DFT results

compound, symmetry, system, theory, remark, result
LaAuSn, "P63mc, #186", -, r²SCAN, "doubtful: the average over energy may be far from the value at the Fermi level itself, and can even change the other way", density of states N(E) averaged over approximately EF ± 0.2 eV 0.197 states/eV per atom
Cr8Al, "I4/mmm, #139", +1% uniaxial strain along [001], r²SCAN, -, density of states N(E) averaged over approximately EF ± 0.2 eV 0.712 states/eV per atom; E_strained − E_unstrained 1.601 meV atom⁻¹; uniaxial stress (tension positive) 4.219 GPa
Ru3Ni, "Pmm2, #25", "+1.5% biaxial strain in the (001) plane, other dimensions held", vdW-DF-cx, -, density of states N(E) averaged over approximately EF ± 0.2 eV 1.059 states/eV per atom; average band velocity magnitude at EF 3.447 10⁵ m/s
Ta2NbN3, "P-6, #174", +1.5% biaxial strain in the (0001) plane, PBEsol, -, density of states N(E) averaged over approximately EF ± 0.2 eV 0.114 states/eV per atom; E_strained − E_unstrained 10.10 meV atom⁻¹; average in-plane stress (σxx + σyy)/2 (tensile > 0) 9.701 GPa